DFT results

crystal; space group; functional; remark; result
SrCaGe; P-62m; PET-MAD-S 1.6 (machine-learned potential); -; "modulus of rigidity (Hill average) 24.22 GPa; Hill-averaged Young's modulus 58.89 GPa; elastic stiffness coefficient c11 62.47 GPa; elastic stiffness coefficient c12 23.93 GPa; elastic stiffness coefficient c13 18.25 GPa; elastic stiffness coefficient c33 65.06 GPa"
Ga2S2Te; I41md; DFT-r2SCAN; -; "modulus of rigidity (Hill average) 22.69 GPa; Hill-averaged Young's modulus 54.48 GPa; elastic stiffness coefficient c11 67.07 GPa; elastic stiffness coefficient c12 13.11 GPa; elastic stiffness coefficient c13 14.39 GPa; elastic stiffness coefficient c33 55.62 GPa"
Co4Ni5Pt; Amm2; PET-OMat-S (machine-learned potential); -; "modulus of rigidity (Hill average) 94.62 GPa; Hill-averaged Young's modulus 243.9 GPa; highest Gamma-point phonon wavenumber of the calculated cell 265.9 cm⁻¹; energy of mixing ΔE_mix (reference states: Co2Pt3 and Co2Ni3, both in space group I4/mmm) -5.305 meV/atom; Poisson's ratio νH in the Hill approximation 0.289; longitudinal wave speed cL in a polycrystal 5.487 km s⁻¹"
Y2MnSe3S; R-3m; PET-OMat-S (machine-learned potential); -; "modulus of rigidity (Hill average) 18.53 GPa; Hill-averaged Young's modulus 49.98 GPa; highest Gamma-point phonon wavenumber of the calculated cell 270.5 cm⁻¹; energy of mixing ΔE_mix (reference states: Y2MnS4 and Y2MnSe4, both in space group Fd-3m) 3.189 meV/atom; Poisson's ratio νH in the Hill approximation 0.349; longitudinal wave speed cL in a polycrystal 4.246 km s⁻¹"
K2TlInAu4I8; P222; PET-MAD-S 1.6 (machine-learned potential); -; "modulus of rigidity (Hill average) 3.26 GPa; Hill-averaged Young's modulus 8.87 GPa; highest Gamma-point phonon wavenumber of the calculated cell 186.2 cm⁻¹; Poisson's ratio νH in the Hill approximation 0.360; longitudinal wave speed cL in a polycrystal 1.592 km s⁻¹; speed of sound (shear waves, polycrystal) 0.744 km s⁻¹"
Co4CuPt3Ni6; P1; MACE-MPA-0 (machine-learned potential); -; "modulus of rigidity (Hill average) 93.25 GPa; Hill-averaged Young's modulus 243.1 GPa; highest Gamma-point phonon wavenumber of the calculated cell 250.8 cm⁻¹; energy of mixing ΔE_mix (reference states: Co2Pt2Ni3 and Co2Cu2Ni3, both in space group C2/m) -0.842 meV/atom; Poisson's ratio νH in the Hill approximation 0.304; longitudinal wave speed cL in a polycrystal 5.245 km s⁻¹"
LiAuP2; C2/m; DFT-PBEsol; -; "modulus of rigidity (Hill average) 26.67 GPa; Hill-averaged Young's modulus 66.95 GPa; Poisson's ratio νH in the Hill approximation 0.255; longitudinal wave speed cL in a polycrystal 3.677 km s⁻¹; speed of sound (shear waves, polycrystal) 2.108 km s⁻¹; Debye temperature derived from elastic moduli 264.1 K"
Ba4Ca2SnGeTe8; C2/m; MACE-MPA-0 (machine-learned potential); -; "modulus of rigidity (Hill average) 20.76 GPa; Hill-averaged Young's modulus 52.29 GPa; highest Gamma-point phonon wavenumber of the calculated cell 163.2 cm⁻¹; energy of mixing ΔE_mix (reference states: Ba2CaSnTe4 and Ba2CaGeTe4, both in space group P2/m) 0.318 meV/atom; Poisson's ratio νH in the Hill approximation 0.259; longitudinal wave speed cL in a polycrystal 3.541 km s⁻¹"
CsCuS; Cmcm; PET-OMat-S (machine-learned potential); -; "modulus of rigidity (Hill average) 7.11 GPa; Hill-averaged Young's modulus 18.49 GPa; Poisson's ratio νH in the Hill approximation 0.301; longitudinal wave speed cL in a polycrystal 2.607 km s⁻¹; speed of sound (shear waves, polycrystal) 1.392 km s⁻¹; Debye temperature derived from elastic moduli 142.2 K"
Na2AuCoO4; Amm2; MACE-MPA-0 (machine-learned potential); not the ground state; "modulus of rigidity (Hill average) 19.25 GPa; Hill-averaged Young's modulus 50.14 GPa; Poisson's ratio νH in the Hill approximation 0.302; longitudinal wave speed cL in a polycrystal 3.642 km s⁻¹; speed of sound (shear waves, polycrystal) 1.939 km s⁻¹; Debye temperature derived from elastic moduli 262.5 K"
Zr3Hf3GeSi2; P-62m; PET-MAD-S 1.6 (machine-learned potential); -; "modulus of rigidity (Hill average) 66.59 GPa; Hill-averaged Young's modulus 168.6 GPa; elastic stiffness coefficient c11 212.6 GPa; elastic stiffness coefficient c12 69.90 GPa; elastic stiffness coefficient c13 90.56 GPa; elastic stiffness coefficient c33 159.6 GPa"
NaCd2InS4; Cm; MACE-MPA-0 (machine-learned potential); -; "modulus of rigidity (Hill average) 12.18 GPa; Hill-averaged Young's modulus 33.26 GPa; Poisson's ratio νH in the Hill approximation 0.365; longitudinal wave speed cL in a polycrystal 3.889 km s⁻¹; speed of sound (shear waves, polycrystal) 1.794 km s⁻¹; Debye temperature derived from elastic moduli 200.8 K"